Formula & Case & Functional & Remark & Thermodynamically stable charge state for E_F at the Al0.25Ga0.75N valence band maximum [e] & Stable charge state at the CBM of Al0.25Ga0.75N [e] \\
\hline
Ga at the Si site near the Si3N4-on-Al0.25Ga0.75N polar-face interfaces & 5.6 Å into the amorphous Si3N4 from interface 1, the metal face, (0001), of Al0.25Ga0.75N against Si3N4, at a site bonded to 4 N & HISS & one site in one model; shallow levels aren't counted; includes a wider rearrangement of the stack & 1 & -1 \\
N vacancy in the near-interface region of SiO2 on polar-face Al0.25Ga0.75N & 5.9 Å into the Al0.25Ga0.75N from interface 2, the N face, (000-1), of Al0.25Ga0.75N against SiO2, at a site bonded to 2 Al + 2 Ga & r²SCAN & one site in one model; shallow levels aren't counted & 3 & 0.00 \\